First-principles data

1. α-cristobalite SiO2(101) with 4.9 NH2 per nm², reaction N-H* + Hf(MeCp)2Me(OMe) → N-Hf(MeCp)2Me* + MeOH (Hf(MeCp)2Me(OMe) = methoxo(methyl)bis(methylcyclopentadienyl)hafnium), 1.63 nm² cell, gas at 10 Pa: transition-state theory on HSE06-D3(BJ)//r2SCAN+rVV10 (remark: r2SCAN+rVV10 missed its lab check on sticking probabilities; the slab has a lower form; the surface is metastable, as it has a lower form) common logarithm of the net per-site reaction rate in s⁻¹ at 150 °C, competition from other reactions ignored -7.6, common logarithm of the net per-site reaction rate in s⁻¹ at 250 °C, competition from other reactions ignored -7.1, common logarithm of the net per-site reaction rate in s⁻¹ at 350 °C, competition from other reactions ignored -6.7, common logarithm of the net per-site reaction rate in s⁻¹ at 450 °C, competition from other reactions ignored -6.4
2. bare Mo(110), reaction [C4H9S]* + ZnEt2 → Et* + [C4H9S]ZnEt* (ZnEt2 = diethylzinc) at a full inhibitor layer of butanethiol (bound by BuSH → C4H9S* + ½ H2; 5.9 per nm²), less one molecule per cell,, 1.54 nm² cell, gas at 10 Pa: transition-state theory on r2SCAN+rVV10 (remark: not checked against measurements; from a constrained structure, not a true saddle; the product can fall back, so it assumes a further step that takes 1 s; the separated products may be too high; the top may be a constrained point on the way into the layer; with estimated vibrations) common logarithm of the net per-site reaction rate in s⁻¹ at 150 °C, competition from other reactions ignored -7.7, common logarithm of the net per-site reaction rate in s⁻¹ at 250 °C, competition from other reactions ignored -8.8, common logarithm of the net per-site reaction rate in s⁻¹ at 350 °C, competition from other reactions ignored -9.6
3. a-HfO₂ (6.7 OH/nm²), reaction O-[C3H9Si]* + HfI4 → O-HfI3* + [C3H9Si]I at a full inhibitor layer of (dimethylamino)trimethylsilane (bound by SiMe3(NMe2) + H* → SiC3H9* + C2H7N; 2.5 per nm²), 1.19 nm² cell, gas at 10 Pa: transition-state theory on r2SCAN+rVV10 (remark: not checked against measurements; one patch of a glass that a learned potential made; with estimated vibrations) common logarithm of the net per-site reaction rate in s⁻¹ at 150 °C, competition from other reactions ignored -15.9, common logarithm of the net per-site reaction rate in s⁻¹ at 250 °C, competition from other reactions ignored -13.2, common logarithm of the net per-site reaction rate in s⁻¹ at 350 °C, competition from other reactions ignored -11.3
4. clean TiN(100) surface, reaction C2H5S* + H2 → EtSH + H* at a full inhibitor layer of ethanethiol (bound by EtSH → C2H5S* + ½ H2; 5.0 per nm²), 1.78 nm² cell, gas at 10 Pa: transition-state theory on rev-vdW-DF2//r2SCAN+rVV10 (remark: r2SCAN+rVV10 missed its lab check on layers' densities and losses; from a constrained structure, not a true saddle; the loss may only thin the layer; with estimated vibrations) common logarithm of the net per-site reaction rate in s⁻¹ at 150 °C, competition from other reactions ignored -11.5, common logarithm of the net per-site reaction rate in s⁻¹ at 250 °C, competition from other reactions ignored -8.0, common logarithm of the net per-site reaction rate in s⁻¹ at 350 °C, competition from other reactions ignored -5.6, common logarithm of the net per-site reaction rate in s⁻¹ at 450 °C, competition from other reactions ignored -3.9
5. β-Si₃N₄(0001) functionalized with Si-H (6.0 nm⁻²) and NH (6.0 nm⁻²), reaction Si-H* + HfCp(NMe2)3 → Si-Hf(C5H5)(NMe2)2* + HNMe2 (HfCp(NMe2)3 = (cyclopentadienyl)tris(dimethylamido)hafnium), 1.50 nm² cell, gas at 10 Pa: transition-state theory on rev-vdW-DF2//r2SCAN+rVV10 (remark: this method missed its lab check on sticking probabilities; a lower path may exist; with estimated vibrations) common logarithm of the net per-site reaction rate in s⁻¹ at 150 °C, competition from other reactions ignored -21.6, common logarithm of the net per-site reaction rate in s⁻¹ at 250 °C, competition from other reactions ignored -18.5, common logarithm of the net per-site reaction rate in s⁻¹ at 350 °C, competition from other reactions ignored -16.4, common logarithm of the net per-site reaction rate in s⁻¹ at 450 °C, competition from other reactions ignored -14.9
6. hydroxylated m-ZrO₂(1̄11) with 4.5 × 10¹⁴ bridging OH/cm², reaction MoCl5 → MoCl4* + Cl* at a full inhibitor layer of ethanol (bound by EtOH + OH* → C2H5O* + H2O; 4.5 per nm²), 1.33 nm² cell, gas at 10 Pa: transition-state theory on HSE06-D3(BJ)//r2SCAN+rVV10 (remark: not checked against measurements; from a constrained structure, not a true saddle; in the adsorbed product the ligand only bridges to the surface; no saddle was found; the product can fall back, so it assumes a further step that takes 1 s; with estimated vibrations) common logarithm of the net per-site reaction rate in s⁻¹ at 250 °C, competition from other reactions ignored 0.1, common logarithm of the net per-site reaction rate in s⁻¹ at 400 °C, competition from other reactions ignored -3.0, common logarithm of the net per-site reaction rate in s⁻¹ at 550 °C, competition from other reactions ignored -5.0
7. silicon (100) surface, 2×1 dimer reconstruction, with one hydrogen atom on each dimer atom, reaction MoO2(acac)2 → MoO2(acac)* + acac* (opening one of the surface's Si-Si bonds; MoO2(acac)2 = bis(acetylacetonato)dioxomolybdenum), 2.36 nm² cell, gas at 10 Pa: transition-state theory on optB88-vdW//r2SCAN+rVV10 (remark: r2SCAN+rVV10 missed its lab check on sticking probabilities; a higher saddle may lie on the way; an unconfirmed saddle; other bonds change too; the product can fall back, so it assumes a further step that takes 1 s; with estimated vibrations) common logarithm of the net per-site reaction rate in s⁻¹ at 150 °C, competition from other reactions ignored -11.0, common logarithm of the net per-site reaction rate in s⁻¹ at 250 °C, competition from other reactions ignored -11.7, common logarithm of the net per-site reaction rate in s⁻¹ at 350 °C, competition from other reactions ignored -12.3, common logarithm of the net per-site reaction rate in s⁻¹ at 450 °C, competition from other reactions ignored -12.8
8. clean (110) facet of W, reaction HfCp(NMe2)3 → Hf(C5H5)(NMe2)2* + NMe2* (HfCp(NMe2)3 = (cyclopentadienyl)tris(dimethylamido)hafnium) at a full inhibitor layer of butanethiol (bound by BuSH → C4H9S* + ½ H2; 6.1 per nm²), 1.48 nm² cell, gas at 10 Pa: transition-state theory on r2SCAN+rVV10 (remark: not checked against measurements; from a constrained structure, not a true saddle; the final products' energy is unknown; with estimated vibrations) common logarithm of the net per-site reaction rate in s⁻¹ at 150 °C, competition from other reactions ignored -113.7, common logarithm of the net per-site reaction rate in s⁻¹ at 250 °C, competition from other reactions ignored -93.4, common logarithm of the net per-site reaction rate in s⁻¹ at 350 °C, competition from other reactions ignored -79.5
9. amorphous WO3 with 4.1 OH per nm² (a model of tungsten's native oxide), carrying the product of O-H* + Ru(dmbd)(CO)3 → O-Ru(CO)3(dmbd·H)*, reaction Ru(CO)3(dmbd·H)* + H2 → Ru(CO)2(dmbd·H)(H2)* + CO, 1.46 nm² cell, gas at 10 Pa: transition-state theory on ωB97M-V//r2SCAN+rVV10 (remark: not checked against measurements; one patch of a glass that a learned potential made; the ligand could probably leave far faster unaided; the saddle may be that of another motion; with estimated vibrations) common logarithm of the net per-site reaction rate in s⁻¹ at 150 °C, competition from other reactions ignored -8.0, common logarithm of the net per-site reaction rate in s⁻¹ at 250 °C, competition from other reactions ignored -5.3, common logarithm of the net per-site reaction rate in s⁻¹ at 350 °C, competition from other reactions ignored -3.4, common logarithm of the net per-site reaction rate in s⁻¹ at 450 °C, competition from other reactions ignored -2.0
10. clean (101̄0) facet of Ru, reaction Hf(NMe2)4 → C8H23HfN4* + H* (by C-H scission; Hf(NMe2)4 = tetrakis(dimethylamido)hafnium) at a full inhibitor layer of aniline (bound by aniline → C6H6N* + ½ H2; 3.3 per nm²), 0.92 nm² cell, gas at 10 Pa: transition-state theory on rev-vdW-DF2//r2SCAN+rVV10 (remark: not checked against measurements; an unconfirmed saddle; assumes that the H is carried off; crowded by its periodic images; its electronic state is in doubt; r2SCAN+rVV10's magnetism here may be an artefact; the inhibitors move aside, over an unknown barrier; with estimated vibrations) common logarithm of the net per-site reaction rate in s⁻¹ at 150 °C, competition from other reactions ignored -19.1, common logarithm of the net per-site reaction rate in s⁻¹ at 250 °C, competition from other reactions ignored -16.7, common logarithm of the net per-site reaction rate in s⁻¹ at 350 °C, competition from other reactions ignored -15.1
11. clean (111) facet of Cu, reaction [C6H6N]* + HfCp(OMe)3 → OMe* + [C6H6N]Hf(C5H5)(OMe)2 (HfCp(OMe)3 = (cyclopentadienyl)trimethoxohafnium) at a full inhibitor layer of aniline (bound by aniline → C6H6N* + ½ H2; 5.4 per nm²), 1.48 nm² cell, gas at 10 Pa: transition-state theory on r2SCAN+rVV10 (remark: not checked against measurements; a surface atom is drawn up, over an unknown barrier; no saddle was found; the products lie above the transition state; with estimated vibrations) common logarithm of the net per-site reaction rate in s⁻¹ at 150 °C, competition from other reactions ignored -25.3, common logarithm of the net per-site reaction rate in s⁻¹ at 250 °C, competition from other reactions ignored -19.8, common logarithm of the net per-site reaction rate in s⁻¹ at 350 °C, competition from other reactions ignored -16.0
12. clean TiC(100) surface, reaction Ru(dmbd)(CO)3 → C9H9O3Ru* + H* (by C-H scission; Ru(dmbd)(CO)3 = tricarbonyl(2,3-dimethylbutadiene)ruthenium), 1.21 nm² cell, gas at 10 Pa: transition-state theory on rev-vdW-DF2//r2SCAN+rVV10 (remark: this method missed its lab check on sticking probabilities; the product can fall back, so it assumes a further step that takes 1 s; with estimated vibrations) common logarithm of the net per-site reaction rate in s⁻¹ at 150 °C, competition from other reactions ignored -9.7, common logarithm of the net per-site reaction rate in s⁻¹ at 250 °C, competition from other reactions ignored -8.4, common logarithm of the net per-site reaction rate in s⁻¹ at 350 °C, competition from other reactions ignored -9.4, common logarithm of the net per-site reaction rate in s⁻¹ at 450 °C, competition from other reactions ignored -10.3
13. pristine cubic TaN(100), distorted, reaction Ru(EtCp)(dmpd) → C14H19Ru* + H* (by C-H scission, on the surface's metal atoms; Ru(EtCp)(dmpd) = (2,4-dimethylpentadienyl)(ethylcyclopentadienyl)ruthenium), 1.54 nm² cell, gas at 10 Pa: transition-state theory on r2SCAN+rVV10 (remark: this method missed its lab check on sticking probabilities; a higher saddle may lie on the way; a structure isn't fully relaxed; assumes that the H is carried off; crowded by its periodic images; its electronic state is in doubt; other bonds change too; the adsorbed molecule has a nearly broken bond; the ideal slab's distortion is peculiar to this cell) common logarithm of the net per-site reaction rate in s⁻¹ at 150 °C, competition from other reactions ignored -3.9, common logarithm of the net per-site reaction rate in s⁻¹ at 250 °C, competition from other reactions ignored -0.3, common logarithm of the net per-site reaction rate in s⁻¹ at 350 °C, competition from other reactions ignored 2.0, common logarithm of the net per-site reaction rate in s⁻¹ at 450 °C, competition from other reactions ignored 3.6
14. amorphous MoO₃ surface bearing 4.1 OH groups per square nanometer, a model of the native oxide on Mo metal, reaction Ru(EtCp)(dmpd) → RuC14H20* (in which its Ru-C bond parts; Ru(EtCp)(dmpd) = (2,4-dimethylpentadienyl)(ethylcyclopentadienyl)ruthenium), 1.46 nm² cell, gas at 10 Pa: transition-state theory on HSE06-D3(BJ)//r2SCAN+rVV10 (remark: r2SCAN+rVV10 missed its lab check on sticking probabilities; a spin crossing wasn't calculated; an approximate top, which may be no true saddle; an electron probably moves on adsorption; its electronic state is in doubt; one patch of a glass that a learned potential made; the adsorbed molecule is an ion; the path was followed in a higher electronic state; the product can fall back, so it assumes a further step that takes 1 s; with estimated vibrations) common logarithm of the net per-site reaction rate in s⁻¹ at 150 °C, competition from other reactions ignored -3.0, common logarithm of the net per-site reaction rate in s⁻¹ at 250 °C, competition from other reactions ignored -2.5, common logarithm of the net per-site reaction rate in s⁻¹ at 350 °C, competition from other reactions ignored -2.3, common logarithm of the net per-site reaction rate in s⁻¹ at 450 °C, competition from other reactions ignored -2.7
15. amorphous Ta2O5 with 4.7 OH per nm², carrying the product of Mo(cht)(CO)3 → Mo(cht)(CO)2* + CO, reaction Mo(cht)(CO)2* + H2 → Mo(cht)(CO)2(H2) (which leaves the surface), 1.27 nm² cell, gas at 10 Pa: transition-state theory on optB88-vdW//r2SCAN+rVV10 (remark: not checked against measurements; one patch of a glass that a learned potential made; the slab has a lower form) common logarithm of the net per-site reaction rate in s⁻¹ at 150 °C, competition from other reactions ignored -9.8, common logarithm of the net per-site reaction rate in s⁻¹ at 250 °C, competition from other reactions ignored -6.1, common logarithm of the net per-site reaction rate in s⁻¹ at 350 °C, competition from other reactions ignored -3.6, common logarithm of the net per-site reaction rate in s⁻¹ at 450 °C, competition from other reactions ignored -2.0
16. 4H-SiC(0001), with one OH on each top Si atom, reaction O-H* + Ru(dmbd)(CO)3 → O-Ru(CO)3(dmbd·H)* (Ru(dmbd)(CO)3 = tricarbonyl(2,3-dimethylbutadiene)ruthenium), 0.98 nm² cell, gas at 10 Pa: transition-state theory on r2SCAN+rVV10 (remark: this method missed its lab check on sticking probabilities; on the hexagonally stacked one of this polytype's two terraces; the product can fall back, so it assumes a further step that takes 1 s; with estimated vibrations) common logarithm of the net per-site reaction rate in s⁻¹ at 150 °C, competition from other reactions ignored -25.8, common logarithm of the net per-site reaction rate in s⁻¹ at 250 °C, competition from other reactions ignored -24.0, common logarithm of the net per-site reaction rate in s⁻¹ at 350 °C, competition from other reactions ignored -22.7, common logarithm of the net per-site reaction rate in s⁻¹ at 450 °C, competition from other reactions ignored -21.8